Computed values

thermal ALD of molybdenum films on Mo(110) from MoO2Br2, with B2H6 as the second reactant (doses: 10 Pa for 2 s then 100 Pa for 10 s, with 5 s purges) was studied in a mean-field microkinetic model on RPBE//rev-vdW-DF2 (worse than guessing on published processes) (remark: this model missed its lab check; saturation is unsure, as dense layers rebuild the surface; no growth of Mo, with solid B favoured; that may be false, as this functional puts deposition too far uphill), where its net growth per cycle (GPC) of Mo at 200 °C equals 0.00 atoms/nm², its net growth per cycle (GPC) of Mo at 300 °C equals 0.00 atoms/nm² and its net growth per cycle (GPC) of Mo at 400 °C equals 0.00 atoms/nm².